Simulation summary

When a regular Al-O bond near the interface of Al2O3 on As-terminated In0.5Ga0.5As(001) (1.0 Å into the amorphous Al2O3 from interface 1, the upper As-terminated (001) face of In0.5Ga0.5As against Al2O3, total charge 0, reaction: Al-O + H2O → Al-OH + H-O) is calculated with HISS (remark: one path at one site in one model; the bonds that change differ from those named; not checked against measurements), the relative energy of the transition state (zero: separated neutral site and H2O gas molecule) is 1.56 eV and the energy change from the isolated neutral site and gaseous H2O to the final state is -1.34 eV.